Compound  Case  Method  Remark  Adsorption free energy in the harmonic approximation at 200 °C and 10 Pa [eV]  Adsorption free energy in the harmonic approximation at 300 °C and 10 Pa [eV]  Adsorption free energy in the harmonic approximation at 400 °C and 10 Pa [eV]
AlH$_{2}$(N(CH$_{3}$)$_{2}$) adsorption on Al-terminated NiAl(100)  -  RPBE//rev-vdW-DF2  the same calculation in rev-vdW-DF2 missed its lab check on binding energies  -0.57  -0.28  0.02
Al-terminated Ni$_{2}$Al$_{3}$(10-11) with an adsorbed Cl atom  -  optB88-vdW//rev-vdW-DF2  the same calculation in rev-vdW-DF2 missed its lab check on binding energies  -3.37  -3.17  -2.97
Al(dmap)(CH3)2 adsorbed on Al/Cu-terminated θ-CuAl2(101)  dmap: 1-dimethylamino-2-propoxide  rev-vdW-DF2  this method missed its lab check on binding energies  -0.05  0.23  0.50
Al(N(CH3)2)3 adsorbed on Al/Cu-terminated η2-CuAl(001) (axes b < c < a)  -  optB88-vdW//rev-vdW-DF2  the same calculation in rev-vdW-DF2 missed its lab check on binding energies  -1.65  -1.35  -1.05
Al(CH$_{3}$)$_{2}$Br on the Al-terminated (110) surface of D0₂₃ ZrAl$_{3}$  -  r2SCAN+rVV10//rev-vdW-DF2  the same calculation in rev-vdW-DF2 missed its lab check on binding energies; some starts fell apart, so it may be short-lived  -0.30  -0.02  0.25